| compound | space group | system | method | result |
|---|---|---|---|---|
| Ca2SeS | R-3m | - | r²SCAN | centroid of the Ca-projected phonon DOS 180 cm^-1; centroid of the Se-projected phonon DOS 133 cm^-1; centroid of the S-projected phonon DOS 207 cm^-1 |
| arsenic anhydride (As2O5) | No. 92 | temperature: 300 K | r²SCAN | median MFP of heat-carrying phonons 18 nm; median group velocity of heat-carrying phonons 3.0 km s⁻¹; median phonon scattering time for heat-carrying modes 6.1 ps |
| RaAl4S7 | Pmn21 | - | r²SCAN | formation energy -1.53 eV atom⁻¹ |
| Zn2Al2S5 | P21 | - | r²SCAN | frequency of the most intense Raman mode 182 cm^-1; integrated intensity of the strongest Raman line as a percentage of the total 32; Raman efficiency dS/dΩ of the most intense line 230 ×10⁻⁹ per cm per sr; total Raman scattering efficiency 720 ×10⁻⁹ per cm per sr; ⟨ε_∞⟩ 4.84 |